Calculated properties

Task: estimate the transition-state theory on r2SCAN+rVV10 result for the reaction SiH3CH3(g) → SiH2CH3* + H* (dissociative adsorption) at neighbouring atoms of two dimers in one row (bare Si and bare Si) on adsorbate-free Si(001)-(2×1) (2.36 nm² slab cell) (remark: this method missed its lab check on barriers; a state with two lone dangling bonds may have a lower, spin-polarized form).
Answer: common logarithm of the barrier-crossing frequency per free site, in s⁻¹, from the gas at 1 Torr and 400 °C 2.4, common logarithm of the barrier-crossing frequency per free site, in s⁻¹, from the gas at 1 Torr and 600 °C 2.3, common logarithm of the barrier-crossing frequency per free site, in s⁻¹, from the gas at 1 Torr and 800 °C 2.4, common logarithm of the barrier-crossing frequency per free site, in s⁻¹, from the gas at 1 Torr and 1000 °C 2.4, log10 of the rate coefficient in s⁻¹ for crossing the barrier out of the adsorbed state at 400 °C 8.9 and log10 of the rate coefficient in s⁻¹ for crossing the barrier out of the adsorbed state at 600 °C 9.7

Task: estimate the transition-state theory on RPBE//r2SCAN+rVV10 result for the etch step (*O)3SiCl + HF(g) → (*O)3SiF + HCl(g) (HF replacing Cl) on α-cristobalite SiO2(101) with 4.9 single silanols per nm² (1.63 nm² cell) (remark: r2SCAN+rVV10 missed its lab check on barriers; a higher saddle may lie on the way).
Answer: log10 of the elementary-step rate per free surface site in s⁻¹ from the gas at p = 1 Torr and T = 25 °C -20.7, log10 of the elementary-step rate per free surface site in s⁻¹ from the gas at p = 1 Torr and T = 250 °C -10.7, log10 of the elementary-step rate per free surface site in s⁻¹ from the gas at p = 1 Torr and T = 600 °C -5.3, common logarithm of the rate coefficient in s⁻¹ for crossing the barrier from the adsorbed state at 25 °C -16.5, common logarithm of the rate coefficient in s⁻¹ for crossing the barrier from the adsorbed state at 250 °C -3.9 and common logarithm of the rate coefficient in s⁻¹ for crossing the barrier from the adsorbed state at 600 °C 2.8

Task: estimate the transition-state theory on rev-vdW-DF2//r2SCAN+rVV10 result for the etch step (*Ge)(*GeH)(*Si)Si(OH) + H2O(g) → (*Ge)(*Si)Si(OH)2 + *GeH2 (H2O breaking the Si-Ge dimer bond) on Si0.5Ge0.5(100)-(2×1), with one H on each dimer atom (at the Si that starts bonded to O at 1.66, Si at 2.36, Ge at 2.40 and Ge at 2.46 Å, whose 2.46 Å bond breaks, 1.22 nm² cell) (remark: r2SCAN+rVV10 missed its lab check on barriers; one random arrangement of the alloy).
Answer: log10 of the elementary-step rate per free surface site in s⁻¹ from the gas at p = 1 Torr and T = 25 °C -9.6, log10 of the elementary-step rate per free surface site in s⁻¹ from the gas at p = 1 Torr and T = 250 °C -4.4, log10 of the elementary-step rate per free surface site in s⁻¹ from the gas at p = 1 Torr and T = 600 °C -1.5, common logarithm of the rate coefficient in s⁻¹ for crossing the barrier from the adsorbed state at 25 °C -6.1, common logarithm of the rate coefficient in s⁻¹ for crossing the barrier from the adsorbed state at 250 °C 1.7 and common logarithm of the rate coefficient in s⁻¹ for crossing the barrier from the adsorbed state at 600 °C 5.9